* Zn diffusion along the Cu(111)/Ru(0001) coincidence interface, near-coincidence match 13:12, rotated through 16.1°, Ru layer strained in plane by -2.7% and -2.7%: r2SCAN (remark: this method missed its lab check; an idealized interface) energy of substitutional Zn relative to the lowest-energy Zn configuration there 0.00 eV, energy of substitutional Zn paired with an Cu-site vacancy, relative to the lowest-energy Zn state there 0.76 eV, energy penalty for Zn as an interstitial or interstitialcy relative to its most stable state there 2.01 eV
* SiHMe3 adsorbed on bare Cu2O(111), coverage 0.81 per nm², reacted: split into SiC3H9 (on O) and OH (with O from the surface, unbound), 1 Si-H bond opened: HSE06-D3//r²SCAN+rVV10 (remark: not checked against measurements; other products may be lower) adsorption energy of the reacted state relative to the gas-phase molecule (negative if exothermic) -2.43 eV